Simulation summary

Task: estimate the optPBE-vdW result for the (11-20) surface plane of CuNiSrSi (space group R3m, No. 160) (thickness t = 6.1 Å).
Answer: near-Fermi-level density of states (DOS, window half-width ≈ 0.2 eV) 0.749 states/eV per atom

Q: What does hybrid DFT (HSE06) give for a (100) slab of IrSr2O3 (thickness ≈ 7 Å, indices referred to the ordered cell)?
A: The near-Fermi-level density of states (DOS, window half-width ≈ 0.2 eV) is 0.316 states/eV per atom.

Task: estimate the rev-vdW-DF2 result for the (100) surface of Nb2Ir2In (space group P4/mbm) (3.8 Å film).
Answer: near-Fermi-level density of states (DOS, window half-width ≈ 0.2 eV) 0.992 states/eV per atom

Q: What does DFT-PBEsol give for a (100) slab of CuPd2Ca2 (thickness t ≈ 7 Å (ordered-cell indices), Sr substitution at the outermost Ca sites)?
A: The near-Fermi-level density of states (DOS, window half-width ≈ 0.2 eV) is 0.409 states/eV per atom.

Q: What does r2SCAN+D3(BJ) give for a sheet of HfTa2TiSe8 (space group Cm) (1 layer)?
A: The near-Fermi-level density of states (DOS, window half-width ≈ 0.2 eV) is 0.440 states/eV per atom.

Q: What does DFT (r2SCAN) give for the (100) surface plane of GaAgLa6 (space group I4/mmm, No. 139) (thickness t = 8.0 Å)?
A: The near-Fermi-level density of states (DOS, window half-width ≈ 0.2 eV) is 1.101 states/eV per atom.

Task: estimate the DFT (r2SCAN) result for Al5Ni2Co2Ru (space group Amm2, No. 38).
Answer: near-Fermi-level density of states (DOS, window half-width ≈ 0.2 eV) 0.314 states/eV per atom, spin polarization near the Fermi level 24.80 % and largest on-site spin moment 0.831 Bohr magnetons

Q: What does DFT (r2SCAN) give for the (110) surface plane of ZnCoHfSc (space group P4mm, No. 99) (thickness t = 9.0 Å)?
A: The near-Fermi-level density of states (DOS, window half-width ≈ 0.2 eV) is 0.635 states/eV per atom, the spin polarization near the Fermi level is 6.60 % and the largest on-site spin moment is 1.450 Bohr magnetons.

Q: What does HISS give for the (100) surface plane of NiPt4Fe4 (space group I4/mmm, No. 139) (thickness t = 8.1 Å) (remark: doubtful: the run may have ended in a false, metastable or unconverged electronic or spin state)?
A: The near-Fermi-level density of states (DOS, window half-width ≈ 0.2 eV) is 0.243 states/eV per atom, the spin polarization near the Fermi level is 10.53 % and the largest on-site spin moment is 3.463 Bohr magnetons.

Q: What does HISS give for the (110) surface of Ta5Pd (space group P4/mmm) (9.3 Å film)?
A: The near-Fermi-level density of states (DOS, window half-width ≈ 0.2 eV) is 0.707 states/eV per atom.

Task: estimate the r2SCAN+D3(BJ) result for the (100) surface plane of CuY2Se (space group Cmcm, No. 63) (thickness t = 15.4 Å).
Answer: near-Fermi-level density of states (DOS, window half-width ≈ 0.2 eV) 0.699 states/eV per atom

Task: estimate the DFT (r2SCAN) result for the (100) surface plane of Ag3Au4Pd (space group I4/mmm, No. 139) (thickness t = 6.1 Å).
Answer: near-Fermi-level density of states (DOS, window half-width ≈ 0.2 eV) 0.295 states/eV per atom

Q: What does vdW-DF-cx give for Al3AuIr2Zr3 (space group P-62m, No. 189)?
A: The near-Fermi-level density of states (DOS, window half-width ≈ 0.2 eV) is 0.319 states/eV per atom.

Task: estimate the DFT-PBEsol result for the (10-10) surface plane of Al4NiRh2Ir (space group R-3m, No. 166) (thickness t = 4.8 Å).
Answer: near-Fermi-level density of states (DOS, window half-width ≈ 0.2 eV) 0.490 states/eV per atom

Q: What does DFT (r2SCAN) give for Cu2AgPt (space group R-3m, No. 166)?
A: The near-Fermi-level density of states (DOS, window half-width ≈ 0.2 eV) is 0.329 states/eV per atom.

Q: What does DFT (r2SCAN) give for the (001) surface plane of Pd4Cr (space group I4/m, No. 87) (thickness t = 3.9 Å) (remark: not the ground state)?
A: The near-Fermi-level density of states (DOS, window half-width ≈ 0.2 eV) is 1.249 states/eV per atom, the spin polarization near the Fermi level is 62.32 % and the largest on-site spin moment is 3.609 Bohr magnetons.